DFT results

Formula	Space group	Theory	Calculated electronic band gap [eV]
Ti2ZrHfN4	No. 65	optB88-vdW	0.00